Computed values

r²SCAN with half a core hole run on amorphous InZnO_x (In/Zn = 5/1), O atom (neighbours In at 2.13 Å (which has 5 O), In at 2.21 Å (5 O), In at 2.22 Å (6 O), In at 2.23 Å (6 O)), defect-free, quenched sample 7, 1 eV broadening, energy scale calibrated to ZnO's measured peak (remark: such values missed their lab check; a learned potential made the glass) finished: leading-edge position of the O K-edge XAS at σ_abs = 0.25 Mb = 531.38 eV, O K-edge absorption centroid position in the 528–548 eV window = 538.41 eV, location of the 1st of 2 maxima in the O K-edge absorption cross-section = 533.5 eV, E_peak (O K-edge XAS, 2nd of 2 peaks) = 539.0 eV
rev-vdW-DF2 run on gaseous Cr(C14H16)(CO)3 (C14H16 has SMILES C=C(C)CC1=C(C)Cc2ccccc21), from the crystal with space group P21/c, 4 formula units per primitive cell finished: dipole moment = 6.32 D, average Cr-C bond distance = 2.090 Å